Simulation summary

compound & symmetry & case & method & remark & result \\
\hline
monoclinic HfO2 & P21/c & F on O's site next to Lu on Hf's site, charge -1, spin 1/2, on the O site with 3 Hf at a mean 2.08 Å, about C1 symmetry, nucleus: Hf with 7 O at 2.07 to 2.25 Å, 3.2 Å from the atom with the most spin & PBEsol on HSE06 geometries & - & spin-up minus spin-down electron count in the atom's Voronoi cell 0.142 electrons \\
reaction SiHC(CH3)(NCH3)2* → Me-amd* + SiH* on Ni(111) & - & Me-amd: N,N'-dimethylacetamidinate & rev-vdW-DF2 & - & carbon-silicon distance in the activated complex (bond being broken) 2.18 Å; TS imaginary mode frequency with a frozen slab (absolute value) 115 cm-1; transition-state net Bader charge of the adsorbate -0.24 e; zero-point energy correction to the forward activation energy -0.02 eV \\
2H-MoS2 & P63/mmc & F on S's site next to Ti on Mo's site, 2H polytype, at the measured lattice, charge -1, atom: S with 1 Ti at 2.39 Å and 2 Mo at 2.41 to 2.42 Å, 2.4 Å from the defect & r2SCAN ΔSCF & such values missed their lab check, which had only other elements & ΔBE(S 2p) vs. defect-free bulk -0.91 eV; S 2p BE shift due to initial-state effects, relative to the perfect lattice -0.94 eV; core-hole screening component of the sulfur 2p XPS chemical shift vs. the defect-free crystal 0.03 eV \\
amorphous In-Ga oxide (In:Ga = 1:2) & - & O atom (bonded to 2 In and 1 Ga; 3.27 Å from the defect) at an O vacancy (charge 0; the missing O was bonded to 1 In and 2 Ga; nearest metals Ga at 1.7 Å, In at 1.8 Å, Ga at 2.4 Å, Ga at 3.4 Å and Ga at 3.4 Å) & r2SCAN & such values missed their lab check; a learned potential made the glass; it may ionize in a larger cell & ¹⁷O QCC (C_Q) 4.73 MHz; quadrupole asymmetry parameter η 0.56 \\
amorphous In-Ga-O with In:Ga = 1:5 & - & 12 O atoms (those within 4 Å of the defect) at interstitial H (charge -1; as H on metal; nearest metals Ga at 1.6 Å, Ga at 1.7 Å, Ga at 2.7 Å, Ga at 3.1 Å and Ga at 3.1 Å) & r2SCAN & not checked against measurements; a learned potential made the glass; usually not the lowest form at this charge; without the cell's charged background, about 0.2 eV higher per unit of positive charge & average initial-state O 1s core-level binding energy shift relative to the same atoms in the defect-free structure -0.26 eV \\
gaseous Cr(CO)4(CNMe) & - & name: tetracarbonyl(methyl isocyanide)chromium & ωB97M-V//ωB97X-D3(BJ) & the double hybrid and the other functionals disagree & vertical ionisation energy (VIE) 7.04 eV \\
amorphous Si$_{3}$N$_{4}$ terminated with 4.3 F and 4.3 NH per nm² & - & C atom (bonded to 3 H and C) of intact adsorbed EtOH, coverage 0.86 per nm² & r2SCAN on r2SCAN+rVV10 geometries & one small patch, and a learned potential made the glass; the surface is metastable, as it has a lower form & Bader charge on C in the ground state 0.09 e; final-state partial charge on C from Bader analysis, including the charge of the core hole -1.09 e; Bader electrons gained by the adsorbate upon core-hole creation (overestimates the charge transfer) 0.10 \\
ordered Ga$_{0.875}$Al$_{0.125}$As & F$\bar{4}$3m & Ru incorporated on the Al sublattice, an ordered alloy & r2SCAN & - & Bader charge of the Ru atom in charge state +1 0.13 e; Bader charge of the Ru atom in charge state 0 0.11 e \\
amorphous In-Zn oxide (In:Zn = 1:1) & - & Zn atom (bonded to 4 O; 2.66 Å from the defect) at interstitial H (charge -1; as a hydroxyl; nearest metals Zn at 2.5 Å, Zn at 2.6 Å, Zn at 2.7 Å, In at 2.9 Å and Zn at 3.2 Å) & r2SCAN & not checked against measurements; a learned potential made the glass; it may ionize in a larger cell; metals trap two of the electrons, and in HSE06 such forms are almost never as stable as charge +1; without the cell's charged background, about 0.2 eV higher per unit of positive charge; with the core hole its sign may differ & ΔE$_{B}$(Zn 1s, initial state) with respect to the pristine-film Zn average 0.04 eV; initial-state zinc 1s core-electron binding energy minus that of the same atom without the defect 0.06 eV \\
Al$_{3}$Ir & P6$_{3}$/mmc & Na3As-type structure, in shear on (11-20) along [1-100], other stresses relaxed & r2SCAN & - & stiffness of the softest long-wavelength acoustic mode at a shear strain of 18.7% 15.6 GPa \\
O vacancy in the interfacial region between an amorphous Al$_{2}$O$_{3}$ film and the ZnO(11$\bar{2}$0) substrate & - & 3.8 Å into the ZnO from interface 1, at a site bonded to 4 Zn & HSE06 & one site in one model; shallow levels aren't counted & most stable defect charge state with the Fermi energy at the valence-band maximum of ZnO 2 e; equilibrium charge state with E$_{F}$ at the conduction band edge of ZnO 0.00 e \\
SiO$_{2}$ (amorphous, densified) & - & reaction Si-O + NH3 → Si-NH2 + H-O of one molecule with one Si-O bond, at one 1.62 Å bond picked as typical, with the attacked Si bonded to 4 O, and the leaving O to 2 Si at an angle of 137° to the bond & PBE0-D3(BJ) on r2SCAN+rVV10 geometries & barely checked against measurements; the glass is a bond-switching model; other bonds change too; probably about 0.2 eV too low, to judge by coupled cluster on molecules; includes the molecule's move from another atom, where it may react more easily; the attacked bond doesn't fully break & ΔE‡ relative to the molecule's lowest minimum beside the bond 2.41 eV \\
TiCpCl3 adsorbed on Si/Ti-terminated C54-TiSi2(131) (axes a < b < c) & - & - & r2SCAN+rVV10//rev-vdW-DF2 & the same calculation in rev-vdW-DF2 missed its lab check on binding energies; some starts fell apart, so it may be short-lived & G$_{ads}$ (harmonic), 10 Pa, 200 °C -1.49 eV; G$_{ads}$ (harmonic), 10 Pa, 300 °C -1.21 eV; G$_{ads}$ (harmonic), 10 Pa, 400 °C -0.93 eV \\
a-In–Ga–Zn–O with cation ratio In:Ga:Zn = 10:1:1 & - & In atom (bonded to 6 O; 2.65 Å from the defect) at two interstitial H from a split H2 (charge 0; as one H on metal and a hydroxyl; the metals nearest to either H are In at 1.9 Å, In at 2.0 Å, In at 2.5 Å, In at 2.6 Å and In at 2.7 Å) & LAK on r2SCAN geometries & such values missed their lab check, which had only other elements; a learned potential made the glass & C_Q (e²qQ/h) of ¹¹⁵In -208 MHz \\
iridium monosilicide & Pnma & bound He–vacancy pair, with the vacancy on the Ir site, & r2SCAN+rVV10 on rescaled r2SCAN geometries & not checked against measurements & common logarithm of the vacancy content per matrix atom that puts half of the He in He–vacancy complexes at 100 °C -26.9; common logarithm of the vacancy content per matrix atom that puts half of the He in He–vacancy complexes at 400 °C -15.2; common logarithm of the vacancy content per matrix atom that puts half of the He in He–vacancy complexes at 800 °C -9.8 \\
F_O defect in a-In-Ga-Zn-O with a cation ratio of In:Ga:Zn = 4:2:3 & - & at an O site originally bonded to Zn at 2.08 Å, In at 2.11 Å, In at 2.18 Å, In at 2.21 Å & HSE06 (relaxed in HSE06) & a learned potential made the glass; not checked against measurements; one site in one model & Fermi level, counted upwards from the conduction band minimum, at which the ion takes two electrons and parts into a neutral O vacancy and a distant ion (charge +1) 0.58 eV \\
the reaction CH3C(CH)CH* → CH3C(C)CH* + H* on Al/Cu-terminated θ-CuAl2(101) & - & - & RPBE//rev-vdW-DF2 & the surface itself rearranges & energy barrier for the surface reaction from the adsorbed initial state 1.49 eV \\
Rh & Fm-3m & C-F pair (interstitial C and F off-centre on a vacant Rh site), 108-site supercell, 4.62 Å apart, sharing no host neighbours, C beside 6 Rh, F beside 3 Rh & PBEsol on rescaled r2SCAN geometries & not checked against measurements; may include binding to the vacancy beside F & pair binding energy (positive when binding is favorable) 0.056 eV \\
gas-phase dissociative ionization e⁻ + Mg(iPr)2 → Mg(iPr)⁺ + iPr + 2 e⁻ & - & - & CCSD(T)//ωB97X-D3(BJ) & not checked against measurements & thermochemical threshold at 0 K 8.41 eV \\
MeCp-precovered Ir(111) (1.9 ligands/nm²) with adsorbed HI & - & 1.61 nm² cell & rev-vdW-DF2 & this method missed its lab check on clean surfaces; an adsorbed state may be short-lived; the clean surface was searched harder than the layer; the clean surface's cell may differ in width & coverage-induced change in adsorption energy from the clean surface (positive if weaker) 0.23 eV \\
the reaction SiH3Cl* → SiH3* + Cl* on Si-terminated PtSi(011) (axes b < a < c) precovered with 3.8 CH3 per nm² & - & 1.58 nm² cell & harmonic transition-state theory on RPBE//rev-vdW-DF2 & - & lg(k$_{rev}$/s⁻¹) at 300 °C, site-normalised, unit coverages -6.4; log10 of the reactive sticking probability at 300 °C, assuming no blocking by the layer -12.7 \\
beta-Ga2O3 & C2/m & Al on Ga's site next to Ca on Ga's site, charge +1, spin 1, on the Ga site with 6 O at a mean 2.00 Å and the Ga site with 6 O at a mean 2.00 Å, about C1 symmetry, nucleus: O with 2 Ga at 1.87 to 1.88 Å and 1 Al at 1.90 Å, 5.41 Å from the atom with the most spin & PBEsol on HSE06 geometries & - & isotropic hyperfine parameter a for ¹⁷O -5.87 MHz; ¹⁷O dipolar hyperfine coupling T (A∥ = a$_{iso}$ + 2T) -9.84 MHz; quadrupolar coupling constant χ of oxygen-17 4.61 MHz; spin-up minus spin-down electron count in the atom's Voronoi cell 0.125 electrons \\
(110) surface of GaP, otherwise clean & - & reaction Ga(CH3)2* → GaCH3* + CH3* (decomposition of an adsorbed fragment; the group's CH3 moves to a surface Ga atom that is bonded to its site, and its Ga atom bonds to a surface Ga atom that is bonded to its site) at two bonded surface atoms (Ga-CH3 and P-Ga(CH3)2), 1.25 nm² cell & r2SCAN+rVV10 & - & TS bond length of the new C-Ga bond 2.19 Å; gallium-gallium distance at the transition state for the bond the reaction forms 2.52 Å; saddle-point distance R(Ga···C) of the bond broken in the reaction 2.28 Å \\
hydroxyl-covered wurtzite-type ZnO(0001) bearing 5.6 bridge-bonded OH groups per square nanometer & - & B atom (in B2H6; bonded to 3 H, and to O of the surface) of reacted B2H6 (rearranged), coverage 0.92 per nm² & HSE06 ΔSCF on r2SCAN+rVV10 geometries & its lab check passed, but had no case like this; the slab has an unscreened polarization field; the slab's own field lowers the top's lines by roughly 0.2 eV against the substrate's; other products may be lower & B 1s binding energy (referenced to the vacuum level of the adsorbate-free surface, calibrated to one measured line) 193.50 eV \\
HCO on Ru(10$\bar{1}$5) in the presence of preadsorbed acac (1.8 ligands/nm²) & - & 1.69 nm² cell, acac: acetylacetonate & optB88-vdW//rev-vdW-DF2 & the same calculation in rev-vdW-DF2 missed its lab check on clean surfaces; the clean surface's cell may differ in width & coverage-induced change in adsorption energy from the clean surface (positive if weaker) -0.11 eV \\
a-In–Ga–Zn–O with cation ratio In:Ga:Zn = 2:3:1 & - & O atom (neighbours Ga at 1.80 Å (which has 4 O), Ga at 1.89 Å (4 O), Zn at 2.14 Å (5 O)), defect-free, quenched sample 7 & HSE06 ΔSCF on r2SCAN geometries & not checked against measurements; a learned potential made the glass & O 1s core-level shift (CLS) from the mean O binding energy in the pristine film -0.47 eV \\
amorphous In-Ga oxide (In:Ga = 1:1) & - & In atom (bonded to 6 O at 2.07 to 2.38 Å), defect-free, quenched sample 7 & LAK on r2SCAN geometries & such values missed their lab check, which had only other elements; a learned potential made the glass & C_Q (e²qQ/h) of ¹¹⁵In -157 MHz \\
low-density amorphous InGaZnO$_{4}$ (5.53 g/cm³) & - & O atom (neighbours Ga at 1.90 Å (which has 4 O), Ga at 1.94 Å (5 O), Zn at 2.12 Å (5 O), In at 2.17 Å (6 O)), defect-free, quenched sample 5, 1 eV broadening, energy scale calibrated to ZnO's measured peak & r2SCAN with half a core hole & not checked against measurements; a learned potential made the glass & O K-edge absorption cross section at the 1st of 3 peaks 1.26 Mb; peak absorption cross section at the oxygen K edge (2nd peak out of 3) 0.69 Mb; O K-edge absorption cross section at the 3rd of 3 peaks 0.68 Mb \\
the reactant complex of the gas-phase protolysis AlF2I + HI → AlFI2 + HF & - & singlet & ωB97X-D3(BJ) & - & entropy with respect to the infinitely separated reactants (298 K, 1 bar) -122.7 J/(mol K); Hirshfeld partial charge summed over the first reactant's atoms -0.31 e \\
amorphous Ga-Zn-O with Ga:Zn = 1:5 & - & O atom (bonded to 1 Ga and 2 Zn; 3.29 Å from the defect) at interstitial H (charge +1; as a hydroxyl; nearest metals Zn at 2.5 Å, Zn at 2.5 Å, Ga at 2.7 Å, Zn at 2.9 Å and Zn at 3.3 Å) & LAK on r2SCAN geometries & such values missed their lab check; a learned potential made the glass & ¹⁷O QCC (C_Q) 5.05 MHz \\
oxygen-vacancy–fluorine complex near the interface of an amorphous HfO$_{2}$ film on amorphous InGaZn$_{4}$O$_{7}$ & - & 1.0 Å into the amorphous HfO2 from interface 1 & HSE06 & one site in one model; the defect moves or rebonds away from this site; a lower structure may be missing; not checked against measurements & E$_{b}$ (positive if bound) vs. interstitial F 4.1 Å into amorphous HfO$_{2}$, E$_{F}$ at the valence band maximum of amorphous InGaZn$_{4}$O$_{7}$ 0.27 eV; binding energy (positive if bound) relative to interstitial F 4.1 Å into the amorphous HfO$_{2}$, Fermi level at mid-gap of amorphous InGaZn$_{4}$O$_{7}$ 0.27 eV \\
amorphous In-Ga-Zn oxide (In:Ga:Zn = 1:3:6) & - & random O atom, defect-free & r2SCAN with half a core hole & such values missed their lab check; a learned potential made the glass & O K-edge onset (σ = 0.25 Mb, 1 eV broadening, calibrated to expt. ZnO peak, avg. of 64 sites) 532.20 eV; minimum O K-edge absorption onset over 64 sites (cross-section threshold 0.25 Mb, 1 eV broadening, calibrated to the measured ZnO peak) 530.78 eV; highest O K-edge XAS onset energy among 64 sites (at a cross section of 0.25 Mb, broadened by 1 eV, aligned to the experimental ZnO peak) 533.55 eV; 1σ dispersion in the onset position of the oxygen K absorption edge over 64 sites 0.52 eV; mean E$_{onset}$ at the O K edge (8 sites bonded to 2 Ga + 1 Zn, threshold 0.25 Mb, broadening 1 eV, calibrated to expt. ZnO peak) 532.63 eV; mean E$_{onset}$ at the O K edge (3 sites bonded to 2 Ga + 2 Zn, threshold 0.25 Mb, broadening 1 eV, calibrated to expt. ZnO peak) 533.17 eV \\